Calculations on In_Si at the (111) intrinsic stacking fault in cubic silicon carbide (space group F-43m) (charge -1) with HSE06 on r2SCAN geometries (VASP) (remark: not checked against measurements; uncertain by about 0.01 eV from the potential step across the fault) yield a dopant segregation energy at the site closest to the fault plane, taken from the side of the polar fault with the lower dopant energy, negative values meaning segregation is favored of 0.038 eV and a dopant segregation energy at the most favorable site near the fault, taken from the side of the polar fault with the lower dopant energy, negative values meaning segregation is favored of -0.048 eV.

Calculations on Sb_Ga at the (111) intrinsic stacking fault in cubic gallium(III) nitride (space group F-43m) (charge 0) with HSE06 on r2SCAN geometries (remark: not checked against measurements) yield a ΔE_seg (site adjacent to the fault plane, nearest position, negative = segregation favored) of 0.094 eV and a segregation energy at the lowest-energy site near the fault (negative = bound) of 0.001 eV.